Q: What does r2SCAN-D4 on a saddle from the learned potential OrbMol-v2 give for the gas-phase abstraction MoH2Cp2 + H → MoHCp2 + H2 (remark: not checked against measurements; DFT didn't confirm this saddle)?
A: The relative electronic energy of the doublet TS (separated reactants = 0) is -33.8 kJ/mol.

Task: estimate the a collision-limit estimate on CCSD(T)//PBE0-D3(BJ) result for the gas-phase reaction AuMe3(PEt3) → AuMe3 + PEt3 (remark: not checked against measurements).
Answer: log10 of an upper bound on the high-pressure rate constant in s⁻¹ at 200 °C -0.4, log10 of an upper bound on the high-pressure rate constant in s⁻¹ at 300 °C 3.1 and log10 of an upper bound on the high-pressure rate constant in s⁻¹ at 400 °C 5.5

Q: What does r2SCAN + a Boltzmann size-effect model give for NbPd2 [Immm] ((101) top surface, current in that plane and perpendicular to [010], single crystal with fully diffuse surfaces) (remark: not checked against measurements; its bulk resistivity comes from a calculation that missed its lab check)?
A: The thin-film resistivity at 295 K and 5 nm thickness is 34.3 μΩ-cm, the thin-film resistivity at 295 K and 10 nm thickness is 26.8 μΩ-cm and the thin-film resistivity at 295 K and 20 nm thickness is 22.9 μΩ-cm.

Q: What does r2SCAN-D4/SMD//B3LYP-D4 with no outer waters give for the aqueous conversion of [NiF2(OH)(H2O)3]⁻ (distorted octahedral, triplet) to [NiF2(OH)(H2O)]⁻ (tetrahedral, triplet) (reaction balanced with liquid water) (remark: not checked against measurements)?
A: The ΔG⦵ at 25 °C is 21.6 kJ/mol.